Computed values

BaCuScSe3 in Cmcm by HSE06+SOC -> Seebeck coefficient S (undoped, DOS scattering, 900 K) -140 μV/K